According to DFT (r2SCAN), the rock-salt TiC(001) / bcc W(110) junction (listed from the bottom up, matched at 5:7 surface cells, strained by up to 1.8%, each crystal's close-packed rows turned from the last one's by 9°) (remark: an idealized interface) has an interlayer spacing (between the lower TiC and the upper W) of 2.15 Å, a d_min(C–W) across the lower TiC/upper W interface of 2.11 angstrom and a d_min(Ti–W) across the lower TiC/upper W interface of 2.62 angstrom. According to DFT (r2SCAN), the fcc Cu(111) / 11 atomic planes of N-terminated rock-salt TiN(111) / fcc Cu(111) junction (listed from the bottom up, matched at 13:9:13 surface cells, strained by up to 1%, each crystal's close-packed rows turned from the last one's by 14° then 14°, the two leads aligned) (remark: an idealized interface) has an interlayer gap between the lower Cu and the TiN of 1.76 angstrom, a shortest Cu-N contact at the bottom TiN-on-Cu interface of 1.91 angstrom and a shortest Cu-Ti contact at the bottom TiN-on-Cu interface of 2.79 angstrom. According to DFT (r2SCAN), the Ta-terminated rock-salt TaN(111) / fcc Ir(111) junction (listed from the bottom up, matched at 3:4 surface cells, strained by up to 0.5%, each crystal's close-packed rows turned from the last one's by 30°) (remark: an idealized interface) has an interlayer spacing (between the lower TaN and the upper Ir) of 2.22 Å, a d_min(N–Ir) across the lower TaN/upper Ir interface of 3.57 angstrom and a d_min(Ta–Ir) across the lower TaN/upper Ir interface of 2.47 angstrom. According to DFT (r2SCAN), the fcc Cu(111) / 7 atomic planes of N-terminated WC-type TaN(0001) / fcc Cu(111) junction (listed from the bottom up, matched at 4:3:4 surface cells, strained by up to 0.4%, each crystal's close-packed rows turned from the last one's by 30° then 30°, the two leads twinned) (remark: an idealized interface) has a d_int (TaN to upper Cu) of 1.65 angstrom, a nearest-neighbor N-Cu distance (shortest) across the upper TaN/Cu interface of 1.88 angstrom and a nearest-neighbor Ta-Cu distance (shortest) across the upper TaN/Cu interface of 2.91 angstrom.